Calculated properties

amorphous InGaZnO4, Ga atom (bonded to 4 O; 3.87 Å from the defect) at an O vacancy holding one H (charge +1; as H on metal; the missing O was bonded to 1 In and 3 Ga; nearest metals Ga at 2.0 Å, Ga at 2.3 Å, Ga at 2.4 Å, In at 2.5 Å and Ga at 3.7 Å) by HSE06 on r2SCAN geometries (remark: such values missed their lab check; a learned potential made the glass) → ⁷¹Ga NMR quadrupolar coupling parameter C_Q -14.9 MHz
amorphous multicomponent oxide with In, Ga and Zn cations in a mole ratio of 2:2:1, Ga atom (bonded to 5 O at 1.90 to 1.97 Å), undefected host, quenched structure no. 3 by LAK on r2SCAN geometries (remark: such values missed their lab check; a learned potential made the glass) → ⁷¹Ga NMR quadrupolar coupling parameter C_Q 13.7 MHz
amorphous In-Ga-Zn oxide (In:Ga:Zn = 2:1:1), Ga atom (bonded to 4 O; 3.28 Å from the defect) at interstitial H (charge -1; as H on metal; nearest metals Ga at 1.6 Å, In at 2.1 Å, Ga at 2.9 Å, Ga at 3.3 Å and Ga at 3.7 Å) by LAK on r2SCAN geometries (remark: such values missed their lab check; a learned potential made the glass; usually not the lowest form at this charge; includes a lasting rearrangement of the glass) → ⁷¹Ga NMR quadrupolar coupling parameter C_Q 4.9 MHz
amorphous multicomponent oxide with In, Ga and Zn cations in a mole ratio of 1:1:2, Ga atom (bonded to 5 O; 2.50 Å from the defect) at an O vacancy (charge 0; the missing O was bonded to 1 In, 1 Ga and 2 Zn; nearest metals Zn at 1.6 Å, In at 1.9 Å, Zn at 2.3 Å, Ga at 2.5 Å and Zn at 3.2 Å) by HSE06 on r2SCAN geometries (remark: such values missed their lab check; a learned potential made the glass; it may ionize in a larger cell; includes a lasting rearrangement of the glass) → ⁷¹Ga NMR quadrupolar coupling parameter C_Q 25.8 MHz
amorphous In-Ga oxide (In:Ga = 3:1), Ga atom (bonded to 4 O; 3.73 Å from the defect) at an O vacancy (charge +2; the missing O was bonded to 2 In and 1 Ga; nearest metals In at 2.5 Å, In at 2.6 Å, Ga at 2.9 Å, Ga at 3.1 Å and In at 3.5 Å) by LAK on r2SCAN geometries (remark: such values missed their lab check; a learned potential made the glass; the sign means little, as η is near 1) → ⁷¹Ga NMR quadrupolar coupling parameter C_Q -7.1 MHz
amorphous Ga-Zn oxide (Ga:Zn = 5:1), Ga atom (bonded to 5 O; 3.84 Å from the defect) at an O vacancy holding two H (charge +2; as one H on metal and a hydroxyl; the missing O was bonded to 2 Ga and 2 Zn; nearest metals Ga at 1.8 Å, Zn at 2.2 Å, Ga at 2.3 Å, Zn at 2.5 Å and Ga at 3.2 Å) by HSE06 on r2SCAN geometries (remark: such values missed their lab check; a learned potential made the glass) → ⁷¹Ga NMR quadrupolar coupling parameter C_Q -25.5 MHz
amorphous multicomponent oxide with In, Ga and Zn cations in a mole ratio of 1:2:1, Ga atom (bonded to 4 O at 1.80 to 1.86 Å), undefected host, quenched structure no. 1 by HSE06 on r2SCAN geometries (remark: such values missed their lab check; a learned potential made the glass) → ⁷¹Ga NMR quadrupolar coupling parameter C_Q -10.6 MHz
non-crystalline Ga2O3, Ga atom (bonded to 5 O; 2.51 Å from the defect) at interstitial H (charge +1; as a hydroxyl; nearest metals Ga at 2.4 Å, Ga at 2.5 Å, Ga at 2.7 Å, Ga at 3.1 Å and Ga at 3.3 Å) by DFT-r2SCAN (remark: such values missed their lab check; a learned potential made the glass; includes a lasting rearrangement of the glass) → ⁷¹Ga NMR quadrupolar coupling parameter C_Q -13.4 MHz, η (EFG) 0.42
amorphous multicomponent oxide with In, Ga and Zn cations in a mole ratio of 1:4:1, Ga atom (bonded to 5 O; 3.71 Å from the defect) at an O vacancy holding one H (charge +1; as H on metal; the missing O was bonded to 1 In and 2 Ga; nearest metals Ga at 1.9 Å, In at 2.5 Å, Ga at 2.9 Å, Ga at 2.9 Å and Ga at 3.3 Å) by LAK on r2SCAN geometries (remark: such values missed their lab check; a learned potential made the glass; the sign means little, as η is near 1) → ⁷¹Ga NMR quadrupolar coupling parameter C_Q 13.8 MHz
amorphous InGaO_x (In/Ga = 1/1), Ga atom (neighbours O at 1.84, 1.88, 1.91 and 1.93 Å; nearest metal Ga at 2.95 Å; 2.35 Å from the defect) at an O vacancy (charge +2; the missing O was bonded to 1 In and 2 Ga; nearest metals Ga at 2.3 Å, Ga at 2.3 Å, Ga at 2.6 Å, Ga at 2.8 Å and In at 3.1 Å) by HSE06 on r2SCAN geometries (remark: such values missed their lab check; a learned potential made the glass) → ⁷¹Ga NMR quadrupolar coupling parameter C_Q 25.8 MHz, η (EFG) 0.28
amorphous multicomponent oxide with In, Ga and Zn cations in a mole ratio of 1:3:2, Ga atom (bonded to 4 O; 2.67 Å from the defect) at an O vacancy holding two H (charge 0; as two H on metals; the missing O was bonded to 2 Ga and 1 Zn; nearest metals Ga at 1.9 Å, Ga at 2.0 Å, Zn at 2.2 Å, Ga at 3.1 Å and Ga at 3.2 Å) by LAK on r2SCAN geometries (remark: such values missed their lab check; a learned potential made the glass) → ⁷¹Ga NMR quadrupolar coupling parameter C_Q 17.3 MHz